HfSSe stacked AbC AcB on a ZrS2 layer, its Se side down and S side up (Se-Hf-S), stacking written from the bottom layer up, anion sites capitalized, lattice mismatch fully accommodated by strain by r²SCAN+rVV10 (remark: not checked against measurements) => absolute Γ-point VBM position (referenced to the vacuum above) -6.099 eV, VBM weight on layer 1 from the bottom 0.00 %, VBM weight on layer 2 from the bottom 100 %, E_CBM(M) − E_vac (top side) -5.169 eV, proportion of the conduction-band-edge state localised in layer 1 from the bottom 100 %, proportion of the conduction-band-edge state localised in layer 2 from the bottom 0.00 %
uncharged aqueous species [Te(HO2)(OH)3], seesaw, singlet, ligand bound by 1 O, protonated at O; ligand, in any protonation state: peroxide by ωB97M-V/SMD//B3LYP-D4 with no outer waters => Te IAO atomic charge 2.10 e, HO2 ligand charge (IAO) -0.63 e, IAO group charge averaged over the hydroxide ligands -0.49 e, intrinsic atomic orbital (IAO) charge of the most positive hydrogen 0.419 e